B + Ta system (two neutral atoms in free space), lowest-energy electronic solution found, head-on encounter, energy as ECM
functional: scalar-relativistic MP2
remark: not checked against measurements; lacks spin-orbit coupling, which matters here
closest-approach distance at 30 eV: 1.049 Å
closest-approach distance at 100 eV: 0.816 Å
closest-approach distance at 300 eV: 0.610 Å

Fe + Te system (two neutral atoms in free space), lowest-energy electronic solution found, head-on encounter, energy as ECM
functional: scalar-relativistic MP2
remark: not checked against measurements; less sure, as one determinant describes the pair poorly
closest-approach distance at 100 eV: 1.101 Å

an isolated pair of neutral F and Sb atoms, lowest electronic state found, head-on collision, by centre-of-mass energy
functional: scalar-relativistic ωB97M-V
remark: not checked against measurements
closest-approach distance at 1 eV: 1.483 Å
closest-approach distance at 3 eV: 1.434 Å
closest-approach distance at 10 eV: 1.323 Å
closest-approach distance at 30 eV: 1.164 Å
closest-approach distance at 100 eV: 0.943 Å
closest-approach distance at 300 eV: 0.704 Å

Be + La system (two neutral atoms in free space), lowest-energy electronic solution found, head-on encounter, energy as ECM
functional: scalar-relativistic MP2
remark: not checked against measurements; less sure, as one determinant describes the pair poorly
closest-approach distance at 3 eV: 1.785 Å
closest-approach distance at 300 eV: 0.599 Å

Br + Sn system (two neutral atoms in free space), lowest-energy electronic solution found, head-on encounter, energy as ECM
functional: scalar-relativistic ωB97M-V
remark: not checked against measurements
closest-approach distance at 1000 eV: 0.672 Å
closest-approach distance at 3000 eV: 0.4741 Å

Cd + Ta system (two neutral atoms in free space), lowest-energy electronic solution found, head-on encounter, energy as ECM
functional: scalar-relativistic Hartree-Fock
remark: not checked against measurements; lacks spin-orbit coupling, which matters here
closest-approach distance at 1 eV: 2.477 Å
closest-approach distance at 3 eV: 2.194 Å
closest-approach distance at 10 eV: 1.847 Å
closest-approach distance at 30 eV: 1.533 Å
closest-approach distance at 100 eV: 1.221 Å

Mn + Kr system (two neutral atoms in free space), lowest-energy electronic solution found, head-on encounter, energy as ECM
functional: scalar-relativistic PBE0
remark: not checked against measurements
closest-approach distance at 1 eV: 2.418 Å
closest-approach distance at 3 eV: 1.998 Å
closest-approach distance at 10 eV: 1.641 Å
closest-approach distance at 30 eV: 1.339 Å
closest-approach distance at 100 eV: 1.041 Å
closest-approach distance at 300 eV: 0.804 Å

S + Ni system (two neutral atoms in free space), lowest-energy electronic solution found, head-on encounter, energy as ECM
functional: scalar-relativistic MP2
remark: not checked against measurements
closest-approach distance at 3000 eV: 0.3187 Å

an isolated pair of neutral Rh and Ir atoms, lowest electronic state found, head-on collision, by centre-of-mass energy
functional: scalar-relativistic ωB97M-V
remark: not checked against measurements
closest-approach distance at 300 eV: 0.960 Å
closest-approach distance at 1000 eV: 0.732 Å
closest-approach distance at 3000 eV: 0.539 Å

O + Ir system (two neutral atoms in free space), lowest-energy electronic solution found, head-on encounter, energy as ECM
functional: scalar-relativistic MP2
remark: not checked against measurements
closest-approach distance at 300 eV: 0.683 Å
closest-approach distance at 1000 eV: 0.4859 Å
closest-approach distance at 3000 eV: 0.3297 Å

He + Br system (two neutral atoms in free space), lowest-energy electronic solution found, head-on encounter, energy as ECM
functional: scalar-relativistic Hartree-Fock
remark: not checked against measurements
closest-approach distance at 1000 eV: 0.237 Å
closest-approach distance at 3000 eV: 0.1356 Å

an isolated pair of neutral Co and Rb atoms, lowest electronic state found, head-on collision, by centre-of-mass energy
functional: scalar-relativistic MP2
remark: not checked against measurements
closest-approach distance at 100 eV: 1.005 Å
closest-approach distance at 300 eV: 0.799 Å
closest-approach distance at 1000 eV: 0.582 Å
closest-approach distance at 3000 eV: 0.4039 Å

Cl + Ru system (two neutral atoms in free space), lowest-energy electronic solution found, head-on encounter, energy as ECM
functional: scalar-relativistic CCSD(T)
remark: not checked against measurements
closest-approach distance at 1 eV: 1.683 Å
closest-approach distance at 3 eV: 1.617 Å
closest-approach distance at 10 eV: 1.469 Å
closest-approach distance at 30 eV: 1.263 Å
closest-approach distance at 100 eV: 1.013 Å
closest-approach distance at 300 eV: 0.794 Å

Al + Au system (two neutral atoms in free space), lowest-energy electronic solution found, head-on encounter, energy as ECM
functional: scalar-relativistic Hartree-Fock
remark: not checked against measurements
closest-approach distance at 1000 eV: 0.568 Å
closest-approach distance at 3000 eV: 0.3955 Å

Sc + Sn system (two neutral atoms in free space), lowest-energy electronic solution found, head-on encounter, energy as ECM
functional: scalar-relativistic Hartree-Fock
remark: not checked against measurements
closest-approach distance at 1 eV: 2.265 Å
closest-approach distance at 3 eV: 2.106 Å
closest-approach distance at 10 eV: 1.777 Å
closest-approach distance at 30 eV: 1.465 Å
closest-approach distance at 100 eV: 1.135 Å
closest-approach distance at 300 eV: 0.850 Å

Ge + Pd system (two neutral atoms in free space), lowest-energy electronic solution found, head-on encounter, energy as ECM
functional: scalar-relativistic MP2
remark: not checked against measurements
closest-approach distance at 1 eV: 1.703 Å
closest-approach distance at 3 eV: 1.645 Å
closest-approach distance at 10 eV: 1.514 Å
closest-approach distance at 30 eV: 1.335 Å
closest-approach distance at 100 eV: 1.100 Å
closest-approach distance at 300 eV: 0.868 Å

He + Ta system (two neutral atoms in free space), lowest-energy electronic solution found, head-on encounter, energy as ECM
functional: scalar-relativistic Hartree-Fock
remark: not checked against measurements
closest-approach distance at 300 eV: 0.4701 Å
closest-approach distance at 1000 eV: 0.296 Å
closest-approach distance at 3000 eV: 0.1822 Å

Ar + Cd system (two neutral atoms in free space), lowest-energy electronic solution found, head-on encounter, energy as ECM
functional: scalar-relativistic Hartree-Fock
remark: not checked against measurements
closest-approach distance at 1000 eV: 0.584 Å
closest-approach distance at 3000 eV: 0.3953 Å

Rh + I system (two neutral atoms in free space), lowest-energy electronic solution found, head-on encounter, energy as ECM
functional: scalar-relativistic PBE0
remark: not checked against measurements
closest-approach distance at 1 eV: 1.937 Å
closest-approach distance at 3 eV: 1.856 Å
closest-approach distance at 10 eV: 1.692 Å
closest-approach distance at 30 eV: 1.484 Å
closest-approach distance at 100 eV: 1.224 Å
closest-approach distance at 300 eV: 0.975 Å

N + Ar system (two neutral atoms in free space), lowest-energy electronic solution found, head-on encounter, energy as ECM
functional: scalar-relativistic ωB97M-V
remark: not checked against measurements
closest-approach distance at 1000 eV: 0.329 Å
closest-approach distance at 3000 eV: 0.1979 Å

Ni + Ru system (two neutral atoms in free space), lowest-energy electronic solution found, head-on encounter, energy as ECM
functional: scalar-relativistic LDA
remark: not checked against measurements
closest-approach distance at 1 eV: 1.578 Å
closest-approach distance at 3 eV: 1.521 Å
closest-approach distance at 10 eV: 1.398 Å
closest-approach distance at 30 eV: 1.232 Å
closest-approach distance at 100 eV: 1.013 Å
closest-approach distance at 300 eV: 0.805 Å

an isolated pair of neutral Rb and Sb atoms, lowest electronic state found, head-on collision, by centre-of-mass energy
functional: scalar-relativistic r2SCAN
remark: not checked against measurements
closest-approach distance at 1000 eV: 0.691 Å
closest-approach distance at 3000 eV: 0.485 Å

Al + Ca system (two neutral atoms in free space), lowest-energy electronic solution found, head-on encounter, energy as ECM
functional: scalar-relativistic CCSD(T)
remark: not checked against measurements
closest-approach distance at 1 eV: 2.337 Å
closest-approach distance at 3 eV: 2.018 Å
closest-approach distance at 10 eV: 1.597 Å
closest-approach distance at 30 eV: 1.256 Å
closest-approach distance at 100 eV: 0.942 Å
closest-approach distance at 300 eV: 0.647 Å

Sr + Hg system (two neutral atoms in free space), lowest-energy electronic solution found, head-on encounter, energy as ECM
functional: scalar-relativistic r2SCAN
remark: not checked against measurements
closest-approach distance at 1 eV: 2.620 Å
closest-approach distance at 3 eV: 2.259 Å
closest-approach distance at 10 eV: 1.875 Å
closest-approach distance at 30 eV: 1.545 Å
closest-approach distance at 100 eV: 1.227 Å
closest-approach distance at 300 eV: 0.972 Å

Rh + Pt system (two neutral atoms in free space), lowest-energy electronic solution found, head-on encounter, energy as ECM
functional: scalar-relativistic Hartree-Fock
remark: not checked against measurements; lacks spin-orbit coupling, which matters here
closest-approach distance at 1 eV: 2.168 Å
closest-approach distance at 3 eV: 1.986 Å
closest-approach distance at 10 eV: 1.716 Å
closest-approach distance at 30 eV: 1.469 Å
closest-approach distance at 100 eV: 1.199 Å

isolated neutral Zr–Zr diatomic system, lowest-energy electronic solution found, head-on encounter, energy as ECM
functional: scalar-relativistic MP2
remark: not checked against measurements
closest-approach distance at 30 eV: 1.390 Å
closest-approach distance at 100 eV: 1.145 Å
closest-approach distance at 300 eV: 0.907 Å
closest-approach distance at 1000 eV: 0.652 Å

an isolated pair of neutral C and Sn atoms, lowest electronic state found, head-on collision, by centre-of-mass energy
functional: scalar-relativistic r2SCAN
remark: not checked against measurements
closest-approach distance at 1 eV: 1.534 Å
closest-approach distance at 3 eV: 1.459 Å
closest-approach distance at 10 eV: 1.307 Å
closest-approach distance at 30 eV: 1.104 Å
closest-approach distance at 100 eV: 0.848 Å
closest-approach distance at 300 eV: 0.634 Å

N + Pt system (two neutral atoms in free space), lowest-energy electronic solution found, head-on encounter, energy as ECM
functional: scalar-relativistic MP2
remark: not checked against measurements; lacks spin-orbit coupling, which matters here
closest-approach distance at 1 eV: 1.333 Å
closest-approach distance at 3 eV: 1.296 Å
closest-approach distance at 10 eV: 1.202 Å
closest-approach distance at 30 eV: 1.060 Å
closest-approach distance at 100 eV: 0.860 Å

Ga + Rb system (two neutral atoms in free space), lowest-energy electronic solution found, head-on encounter, energy as ECM
functional: scalar-relativistic CCSD(T)
remark: not checked against measurements
closest-approach distance at 1000 eV: 0.608 Å
closest-approach distance at 3000 eV: 0.4226 Å

Ti + Ge system (two neutral atoms in free space), lowest-energy electronic solution found, head-on encounter, energy as ECM
functional: scalar-relativistic MP2
remark: not checked against measurements
closest-approach distance at 1 eV: 1.833 Å
closest-approach distance at 3 eV: 1.744 Å
closest-approach distance at 10 eV: 1.513 Å
closest-approach distance at 100 eV: 1.004 Å
closest-approach distance at 300 eV: 0.757 Å
closest-approach distance at 1000 eV: 0.530 Å

F + Pt system (two neutral atoms in free space), lowest-energy electronic solution found, head-on encounter, energy as ECM
functional: scalar-relativistic r2SCAN
remark: not checked against measurements; lacks spin-orbit coupling, which matters here
closest-approach distance at 1 eV: 1.451 Å
closest-approach distance at 3 eV: 1.403 Å
closest-approach distance at 10 eV: 1.294 Å
closest-approach distance at 30 eV: 1.138 Å
closest-approach distance at 100 eV: 0.920 Å
closest-approach distance at 300 eV: 0.711 Å

Ge + Ag system (two neutral atoms in free space), lowest-energy electronic solution found, head-on encounter, energy as ECM
functional: scalar-relativistic CCSD(T)
remark: not checked against measurements
closest-approach distance at 1 eV: 1.871 Å
closest-approach distance at 3 eV: 1.766 Å
closest-approach distance at 10 eV: 1.579 Å
closest-approach distance at 30 eV: 1.362 Å
closest-approach distance at 100 eV: 1.110 Å
closest-approach distance at 300 eV: 0.878 Å